In experiments on InTe (I4/mcm), the formation enthalpy is -17.2 kcal/mol, or -0.373 eV/atom (298 K). We ran PBEsol+D3(BJ) on InTe (indium monotelluride) (P-6m2, #187) and found that its formation energy is -0.21 eV per atom.
When a freestanding sheet of VSeTe (constrained to the MoSeTe lattice) is calculated with PBE (remark: doubtful: the gap is so narrow that the bands may be crossed or inverted), the calculated band gap is 0.13 eV.
We ran EAM (force field) on B2 NiAl (Pm-3m) (+3.6% uniaxial strain along [001]) (remark: without LO-TO splitting) and found that its highest zone-center phonon is 329 cm⁻¹.
We ran vdW-DF2 on ZnSiN2 (zinc silicon nitride) (R-3m, #166) and found that its volume is 9.5 Å³ per atom.